cleavage of SiF₄* into SiF₃* and F* on CsCl-structured RuSi(110) with Ru/Si termination and 14.4 preadsorbed Si per nm², 0.97 nm² cell | RPBE//rev-vdW-DF2 (remark: the surface itself rearranges) | reverse activation barrier from the separately adsorbed products 1.58 eV
reaction C6H6* → cyclo[CCHCHCHCHCH]* + H* on Si-terminated tetragonal WSi2(112) precovered with 14.5 Si per nm², 1.24 nm² cell | optB88-vdW//rev-vdW-DF2 (remark: the same calculation in rev-vdW-DF2 missed its lab check on clean surfaces' barriers; the surface itself rearranges; the layer rearranges into a lower form than its reference; the search may have missed a lower arrangement of the layer) | reverse activation barrier from the separately adsorbed products 1.83 eV
decomposition of adsorbed Al(CH₃)₃ to adsorbed Al(CH₃)₂ and CH₃ over Al/Ni-terminated NiAl(110) with 22.4 preadsorbed nickel atoms per square nanometer, 0.94 nm² cell | rev-vdW-DF2 (remark: this method missed its lab check on clean surfaces' barriers; an adsorbed state may be short-lived; the surface itself rearranges; the program warned about an electronic state; the layer rearranges into a lower form than its reference) | reverse activation barrier from the separately adsorbed products 0.34 eV
CH₃OH* → CH₃O* + H* on Rh(211) already carrying 2.8 × 10¹⁴ CH₂CHCH₂/cm², 1.07 nm² cell | RPBE//rev-vdW-DF2 | reverse activation barrier from the separately adsorbed products 0.93 eV | energy of the transition state less that on the clean surface, both relative to the gas 0.58 eV
Si₃H₈* → SiH₃SiH₂SiH₂* + H* step on Si-terminated t-MoSi₂(112) at a C₆H₆ precoverage of 1.8 nm⁻², 1.65 nm² cell | RPBE//rev-vdW-DF2 (remark: an adsorbed state may be short-lived) | reverse activation barrier from the separately adsorbed products 1.35 eV
transfer of one iodine atom from SiH₂I₂* to the surface, leaving SiH₂I*, on NiSi(111) (Ni/Si-terminated, 2.6 preadsorbed PF₃/nm²), 1.16 nm² cell | r2SCAN+rVV10//rev-vdW-DF2 (remark: the same calculation in rev-vdW-DF2 missed its lab check on clean surfaces' barriers; the layer rearranges into a higher form than its reference, and a lower one may exist) | reverse activation barrier from the separately adsorbed products 2.42 eV
elementary step CH₂N* → HCN* + H* on the Si-terminated (110) surface of Mo₃Si at a preadsorbed Si coverage of 17.7 nm⁻², 1.35 nm² cell | rev-vdW-DF2 (remark: this method missed its lab check on clean surfaces' barriers; the surface itself rearranges; the layer rearranges into a lower form than its reference; the search may have missed a lower arrangement of the layer) | reverse activation barrier from the separately adsorbed products 1.01 eV
the reaction HCN* → CH* + N* on Si-terminated TaSi2(10-12) precovered with 7.9 Si per nm², 1.53 nm² cell | RPBE//rev-vdW-DF2 (remark: the surface itself rearranges) | reverse activation barrier from the separately adsorbed products 2.01 eV
Si₂H₆* dissociation to 2 SiH₃* on Mo(321) pre-covered with 6.3 Br atoms/nm², 1.11 nm² cell | r2SCAN+rVV10//rev-vdW-DF2 (remark: the same calculation in rev-vdW-DF2 missed its lab check on clean surfaces' barriers; the layer rearranges into a higher form than its reference, and a lower one may exist; the barrier may be far too high, as the path may not begin at the reactant's lowest pose; only an estimate, as no saddle converged) | reverse activation barrier from the separately adsorbed products 3.36 eV
SiH₃* scission to SiH₂* + H* on Si-terminated IrSi (011) (axis convention b < a < c) precovered by 15.3 Si nm⁻², 1.57 nm² cell | optB88-vdW//rev-vdW-DF2 (remark: the same calculation in rev-vdW-DF2 missed its lab check on clean surfaces' barriers; the surface itself rearranges; the layer is metastable) | reverse activation barrier from the separately adsorbed products 1.66 eV
Si₂H₆* → 2 SiH₃* at the Si-terminated NbSi₂(101̄2) surface covered beforehand by 7.8 CH₃O per square nanometre, 1.53 nm² cell | RPBE//rev-vdW-DF2 (remark: the surface itself rearranges; the layer rearranges into a higher form than its reference, and a lower one may exist; the barrier may be too low, as DFT didn't follow the whole path) | reverse activation barrier from the separately adsorbed products 2.33 eV
CH₂CHCH(ads) → CHCHCH(ads) + H(ads) on Ni-terminated δ-Ni₂Si(100) (axes b < a < c), Si-precovered at 15.3 nm⁻², 1.05 nm² cell | optB88-vdW//rev-vdW-DF2 (remark: the same calculation in rev-vdW-DF2 missed its lab check on clean surfaces' barriers) | reverse activation barrier from the separately adsorbed products 1.37 eV | energy of the transition state less that on the clean surface, both relative to the gas 0.44 eV
the reaction AlH(CH3)2* → AlH(CH3)* + CH3* on Al-terminated Al3Ti(110) precovered with 10.0 Cl per nm², 1.4 nm² cell | r2SCAN+rVV10//rev-vdW-DF2 (remark: the same calculation in rev-vdW-DF2 missed its lab check on clean surfaces' barriers; the surface itself rearranges; the layer rearranges into a lower form than its reference; an adsorbed state may be short-lived; the layer has a lower arrangement that the search missed; may include a further rebuilding of the surface; only an estimate, as no saddle converged; the top lies below the separated reactants or products) | reverse activation barrier from the separately adsorbed products -0.07 eV
reaction SiH3Cl* → SiH2Cl* + H* on Si-terminated MnP-type RhSi(011) (axes b < a < c) precovered with 4.4 CH2CHCH2 per nm², 1.58 nm² cell | optB88-vdW//rev-vdW-DF2 (remark: the same calculation in rev-vdW-DF2 missed its lab check on clean surfaces' barriers; the layer rearranges into a higher form than its reference, and a lower one may exist; DFT didn't follow the whole path) | reverse activation barrier from the separately adsorbed products 1.39 eV | energy of the transition state relative to the gas-phase reactant 0.46 eV
reaction AlH(CH3)2* → Al(CH3)2* + H* on Al-terminated γ-TiAl(110) precovered with 17.5 F per nm², 1.37 nm² cell | optB88-vdW//rev-vdW-DF2 (remark: the same calculation in rev-vdW-DF2 missed its lab check on clean surfaces' barriers; the surface itself rearranges; the layer has a lower arrangement that the search missed; the barrier may be too high, as the path starts above the reactants' lowest state; the layer rearranges into a higher form than its reference, and a lower one may exist; the search may have missed a lower arrangement of the layer; may include a further rebuilding of the surface) | reverse activation barrier from the separately adsorbed products 1.88 eV